DFT results

Formula & Case & Theory & Remark & Result \\
\hline
α-cristobalite SiO2(101) with 4.9 single silanols per nm² & reaction O-Fe(C5H5)* + NH3 → O-Fe(NH2)* + CpH (co-reactant's ligand exchange; following O-H* + FeCp2 → O-Fe(C5H5)* + CpH; the grafted Fe is bonded to one O and one OH of the surface), 1.63 nm² cell & transition-state theory on rev-vdW-DF2//r²SCAN+rVV10 & r2SCAN+rVV10 missed its lab check on barriers; a lower path may exist; the products lie above the transition state & log10 of the rate coefficient in s⁻¹ for crossing the barrier out of the adsorbed state at 400 °C 2.7 \\
β-Si3N4(0001) with 6.0 NH2 and 6.0 NH per nm² & reaction CoCp(CO)2 → Co(C5H5)(CO)* + CO (neutral ligand's displacement), 1.50 nm² cell & transition-state theory on HSE06-D3(BJ)//r²SCAN+rVV10 & not checked against measurements; a spin crossing wasn't calculated; its electronic state is in doubt & log10 of the rate coefficient in s⁻¹ for crossing the barrier out of the adsorbed state at 300 °C 1.7; log10 of the rate coefficient in s⁻¹ for crossing the barrier out of the adsorbed state at 400 °C 3.4 \\